{"compound": "Ca₅Ga₂As₆", "space_group": "Pbam, No. 55", "method": "HSE06+SOC", "intrinsic S at 600 K [μV/K]": -130, "intrinsic S at 900 K [μV/K]": -84}
{"compound": "BiAsS3", "space_group": "Pnma", "method": "r2SCAN+rVV10", "remark": "without LO-TO splitting", "top zone-centre optical mode [cm^-1]": 332}
{"compound": "Sr₃CaIr₂O₉", "space_group": "P2₁/c, No. 14", "method": "DFT (r2SCAN)", "average self-force constant of Sr [N/m]": 91, "average self-force constant of Ca [N/m]": 191, "average self-force constant of Ir [N/m]": 643, "average self-force constant of O [N/m]": 179}
{"compound": "Y2MgGe2", "space_group": "P4/mbm", "system": "electrons", "method": "HSE06+SOC", "Seebeck coefficient at 600 K and a carrier concentration of 1e+18 cm⁻³ [μV/K]": 3, "Seebeck coefficient at 600 K and a carrier concentration of 1e+19 cm⁻³ [μV/K]": 3, "Seebeck coefficient at 600 K and a carrier concentration of 1e+20 cm⁻³ [μV/K]": 3, "Seebeck coefficient at 600 K and a carrier concentration of 1e+21 cm⁻³ [μV/K]": 5}
{"compound": "Mg2GaPN4", "space_group": "Pmn21", "method": "DFT (r2SCAN)", "static k value": 8.7}
{"compound": "IrAsS₄", "space_group": "C2/m, No. 12", "system": "at 300 K", "method": "r2SCAN+rVV10", "third- to second-order force ratio F3/F2 in percent at classical thermal displacements": 13, "percentage contribution of four-phonon processes to the scattering of heat-carrying phonons": 4, "Wigner coherence term as a percentage of total κL": 0.00}
{"compound": "Ag₂CdSiTe₃S", "space_group": "Cm, No. 8", "system": "free holes", "method": "HSE06+SOC", "highest power factor normalised by the relaxation time at 300 K with a Seebeck coefficient of magnitude no less than 100 microvolts per K [×10¹⁰ W/(m K² s)]": 8.5}
{"compound": "Ca(BF₄)₂", "space_group": "C2/m, No. 12", "method": "DFT (r2SCAN)", "max. polar LO freq. [cm^-1]": 1284}